Simulation summary

TiSi3O8 (space group C2) | GGA-PBEsol | V/N 17 Å^3/atom
rock-salt ZrN, (001) biaxial strain, ε = -0.75% | GGA-PBE | average DOS within approximately ±0.2 eV of the Fermi level 0.334 states/eV per atom | mean carrier speed at the Fermi energy 10.11 10⁵ m/s | elastic strain energy 2.577 meV atom⁻¹ | avg. in-plane stress (+ = tension) -4.614 GPa
Be5Fe2Al4 (space group C2/m), -2.4% biaxial strain in the (001) plane | SevenNet-l3i5 (machine-learned potential) | elastic strain energy 10.40 meV atom⁻¹ | avg. in-plane stress (+ = tension) -6.433 GPa
TaPdGe (space group P4/nmm), on the lattice of VPdGe | r2SCAN meta-GGA | average nearest-neighbor distance 2.487 Å | average of the 12 shortest interatomic distances from the Ta site 2.721 Å